When TiNbP$_2$ in P$\bar{6}$m2, hexagonal (pressure: 6 GPa) is calculated with GGA-PBE, the density of states within about 0.2 eV of the Fermi level is 0.656 states/eV per atom and the mean Fermi velocity is 3.731 10⁵ m/s.